| formula | space group | case | method | work function [eV] |
|---|---|---|---|---|
| TaPd3 | P63/mmc, hexagonal | (30-31) surface | LDA | 5.18 |
| NiPt3Si4 | P21/m | (210) surface, no spin | r2SCAN | 5.21 |
| Nb2CS2 | Cmmm, orthorhombic | (010) surface | r2SCAN | 4.90 |
| Cu3Mg5CoO9 | P-1, triclinic | (100) surface | r2SCAN | 5.71 |
| Li2PtSi3 | P63/mmc, hexagonal | (10-10) surface | r2SCAN | 3.98 |
| Zr2TaC2N | P-3m1, trigonal | (01-12) surface | r2SCAN | 2.85 |
| SmPd2Pb | Fm-3m, cubic | (331) surface | r2SCAN | 3.78 |
| LiB2 | P6/mmm, hexagonal | (11-23) surface | r2SCAN | 3.92 |
| Mn4SiB4 | Immm | (010) surface | r2SCAN | 5.13 |
| W2Re | C2/m, monoclinic | (001) surface | r2SCAN | 4.96 |
| In2Ta3S6 | P-62m, hexagonal | (0001) surface | r2SCAN+rVV10 | 4.03 |
| Mg4Au5Hg2 | I4/mmm, tetragonal | (001) surface | r2SCAN | 4.31 |
| Ni5PtN2 | Cmmm, orthorhombic | (010) surface | r2SCAN | 5.04 |
| ThRuInH2 | P63/mmc, hexagonal | (10-12) surface, same orientation, cut at a different position | PBEsol | 3.73 |
| TaNiBe | P4/nmm | (100) surface | r2SCAN | 4.56 |
| ThRuC2 | P41, tetragonal | (110) surface | r2SCAN | 3.08 |
| ThTiN2 | Pmmn, orthorhombic | (103) surface | r2SCAN | 2.72 |
| C14 Laves phase Mg2Cu3Si | - | (11-20) surface | r2SCAN | 4.24 |
| PrOs2 | Ama2 | (010) surface | r2SCAN+rVV10 | 2.77 |
| B2 MgTl | Pm-3m | (221) surface | r2SCAN | 3.80 |
| SmRu2Si2 | Pnma, orthorhombic | (001) surface | r2SCAN | 3.46 |
| HfRh | Pm-3m, cubic | (221) surface | r2SCAN | 3.67 |
| Sc2HfTaOs4 | R-3m, rhombohedral | (11-26) surface | r2SCAN | 3.53 |
| CsHfTe2 | R-3m, rhombohedral | (0001) surface | r2SCAN+rVV10 | 2.01 |